First-principles data

| crystal | case | theory | remark | valence-band maximum (VBM) of the upper half-slab on the absolute vacuum scale [eV] | lowest unoccupied eigenvalue of the upper half of the slab, aligned to the vacuum level [eV] |
|---|---|---|---|---|---|
| initially bare Si0.5Ge0.5(100), with buckled dimers (p(2×2)), after adsorbing 3.3 HCl per nm² | cell area 1.23 nm² | HSE06//r²SCAN+rVV10 | one random arrangement of the alloy; r2SCAN+rVV10 missed its lab check on level shifts | -5.93 | -4.15 |
| initially bare (101̄0)-oriented AlN after a surface uptake of 9.7 × 10¹⁴ HCl/cm² | cell area 0.93 nm² | HSE06//r²SCAN+rVV10 | a rebuilt layer, which a real surface needn't reach | -9.02 | -3.33 |
| aminated monoclinic HfO2(001), with 3.8 bridging NH2 and 3.8 bridging OH per nm², after replacing 3.8 NH2 per nm² by Cl | 1.05 nm² cell | HSE06//r²SCAN+rVV10 | the starting surface has a lower form | -8.20 | -2.73 |
| rearranged OH-bearing amorphous InGaZnO₄ slab with 0.9 Br atoms per nm² in place of OH | cell area 1.16 nm² | r²SCAN+rVV10 | one patch of a glass that a learned potential made | -7.06 | -4.72 |
| initially clean amorphous Al₂O₃ after adsorption of 5.4 HCl/nm² | cell area 1.11 nm² | HSE06//r²SCAN+rVV10 | a rebuilt layer, which a real surface needn't reach; one patch of a glass that a learned potential made | -8.63 | -3.17 |
| originally adsorbate-free β-Si₃N₄(101̄0) with 0.8 × 10¹⁴ N atoms/cm² each replaced by 3 F | cell area 1.32 nm² | r²SCAN+rVV10 | a rebuilt layer, which a real surface needn't reach | -6.64 | -3.24 |
| F-exchanged Si(110):H (one H per top Si atom) with 7.2 H per nm² converted to F | cell area 1.25 nm² | r²SCAN+rVV10 | this method missed its lab check on level shifts | -6.04 | -4.86 |
| fluorinated bixbyite In₂O₃(111), 3.4 bridging F nm⁻², after 1.1 O nm⁻² were each replaced by 2 F | cell area 1.78 nm² | HSE06//r²SCAN+rVV10 | - | -8.08 | -5.24 |
| hydroxylated (010) face of beta-Ga₂O₃, bearing 5.8 terminal and 5.8 bridging OH per square nanometer, onto which 0.7 HCl per square nanometer have been adsorbed | cell area 1.37 nm² | HSE06//r²SCAN+rVV10 | - | -8.06 | -3.34 |
| anatase TiO₂(101), initially without adsorbates, modified by swapping 5.2 O per square nanometre for 2 Br apiece | cell area 1.16 nm² | r²SCAN+rVV10 | a rebuilt layer, which a real surface needn't reach | -7.54 | -6.05 |